Calculated properties

Pd3TeSe5 [P3m1] by rVV10 => bulk elastic modulus 63 GPa
Cd4SnTe5 [Immm] by DFT-PBEsol => bulk elastic modulus 55 GPa
YCuZnAl2 [I4mm] by DFT-HSE06 => bulk elastic modulus 89 GPa
ordered Mo2.5W0.5Co [P-4m2] by SevenNet-0 (machine-learned potential) => bulk elastic modulus 283 GPa
ordered Zr3In0.5Al0.5 [Pm-3] by DFT-PBEsol => bulk elastic modulus 105 GPa
KGeO3 [P4mm] by SevenNet-0 (machine-learned potential) (remark: doubtful: the cell is unstable against strain in DFT) => bulk elastic modulus 71 GPa
ordered ZnS0.5Se0.25Te0.25 [I-4] by PET-MAD-S 1.6 (machine-learned potential) => bulk elastic modulus 63 GPa
CdGaAsS [R3m] by DFT-PBEsol => bulk elastic modulus 65 GPa
ordered GaP0.25As0.5Sb0.25 [I-4] by DFT-r2SCAN => bulk elastic modulus 70 GPa
ScInAl2N4 [C2/m] by PET-OMat-S (machine-learned potential) => bulk elastic modulus 199 GPa
Ag2CdSiSe2Te2 [Fmm2] by DFT-PBEsol => bulk elastic modulus 52 GPa
ZrNbCSn [P-3m1] by DFT-PBEsol => bulk elastic modulus 154 GPa